First-principles data

ordered Cd0.5Zn0.5Se0.5Te0.5 (space group R3m, #160)
functional: DFT-PBE
remark: doubtful: it includes the strain energy of another functional's geometry
E_f: -0.46 eV/atom

TiGe2O6 (space group C2/c, #15)
functional: vdW-DF-C09
cell volume per atom: 12.9 Å³ per atom

ordered Al0.75Ga0.25N (space group P-43m, #215)
functional: DFT-PBEsol
energy of mixing ΔE_mix (reference states: GaN and AlN, both in space group F-43m): 0.522 meV per atom

TiW4 (space group C2/m)
functional: EAM (force field)
remark: without LO-TO splitting
highest-frequency Γ mode without LO–TO splitting: 296 cm⁻¹

(11-20) ordered Mg0.5Zn0.5O surface (space group R3m, #160), 9.7 Å slab
functional: HSE06@PBE
computed VBM–CBM gap: 3.63 eV
lab value: Mg0.5Zn0.5O (alloy): band gap = 4.5 eV (film, metastable solid solution)

ordered GaTe0.375Se0.375S0.25 (space group P3m1, #156)
functional: PBE+D3(BJ)
computed E_LUMO − E_HOMO: 0.162 eV
computed largest energy gap near the Fermi level: 0.215 eV

SnGe2S3Se3 (space group P31m), sheet, 1 layer
functional: HSE06@PBE
remark: doubtful
E_vac − E_VBM: 6.15 eV

(10-10) w-AlN surface, 13.5 Å slab
functional: LAK
remark: doubtful: it includes the strain energy of another functional's geometry
surface energy γ: 2.32 J/m^2

Ag3Cl2Br (space group Immm, #71), Ag-site Mg (MgAg) (site 1 of 2), 1/15 substitution
functional: DFT-PBE
lattice parameter a: 4.051 Å
b lattice parameter: 5.723 Å
c lattice constant: 12.06 Å
mean distance between the dopant and its 6 nearest neighbours: 2.627 Å
ΔV_atom/V_atom: 1.385 %

Al2Ga4Se3S3, sheet
functional: DFT (LDA)
remark: doubtful
directionally averaged hole effective mass (harmonic mean): 3.261 m_e

Mg3NF3 (space group Pm-3m, #221), neutral F vacancy defect (VF), 28 atoms per supercell, pure elements as reference
functional: PBE+D3(BJ)
remark: doubtful: it includes the strain energy of another functional's geometry
defect formation energy: 6.60 eV

(11-20) HfSiC2 surface (space group R3m, #160), 9.9 Å slab
functional: SevenNet-l3i5 (machine-learned potential)
remark: doubtful: the cell, or its vacuum, may be too small for this result
surface energy γ: 1.03 J/m^2

ordered Sn0.5Ge0.5S0.5Se0.5 (space group Pm, #6), neutral S antisite on the Se site (SSe) (next to 2 Ge and 1 Sn), 32 atoms per supercell, pure elements as reference
functional: rVV10
defect formation energy: -0.28 eV

In7As6Sb (space group R3m, #160)
functional: PET-OMat-S (machine-learned potential)
shear modulus (VRH average): 23.91 GPa
polycrystalline Young's modulus (Hill): 61.24 GPa
C11: 82.61 GPa
C12: 30.60 GPa
C13: 25.78 GPa
C33: 89.05 GPa

rhombohedral Al4C3
functional: r²SCAN+D4
remark: doubtful: it includes the strain energy of another functional's geometry
E_f: -0.28 eV/atom
lab value: formation enthalpy = -208.8 kJ/mol (298.15 K)

(100) TiSi surface (space group Cmmm, #65), 3.7 Å slab
functional: DFT-PBE
mean nearest-neighbor separation: 2.683 Å
slab thickness between the outermost nuclei: 2.013 Å
minimum distance between any two atoms: 2.683 Å

AuCuAl2 (space group P21/m, #11)
functional: DFT-PBEsol
lowest zone-centre optic mode frequency (negative when imaginary): 65.50 cm⁻¹

ordered In0.75Ga0.25Se (space group Pm, #6)
functional: r²SCAN+D3(BJ)
effective mass of electrons: 0.11 m_e

(100) Li2BaGa2 surface (space group I4/mmm, #139), 9.9 Å slab
functional: WC
work function: 2.23 eV

ordered NbWS0.5Se3.5 (space group Pm, #6)
functional: r²SCAN+rVV10
remark: doubtful: it includes the strain energy of another functional's geometry
E_f: -0.80 eV/atom

ordered Zn0.25Cd0.75Te (space group P-43m, #215)
functional: DFT-PBEsol
cell volume per atom: 32.3 Å³ per atom

SnGeSe2 (space group R3m), (11-20) surface, 6.2 Å film
functional: optB88-vdW
remark: doubtful: it includes the strain energy of another functional's geometry
surface energy γ: 0.51 J/m^2

W4GeSi7 (space group Amm2), neutral Si vacancy (site 4 of 5), 36-atom cell, from the pure elements
functional: DFT-PBEsol
defect formation energy: 2.71 eV

Ti2P (space group P31m), S substituting for P (site 2 of 2), 1 in 9
functional: DFT-PBEsol
ΔE_sub: 0.22 eV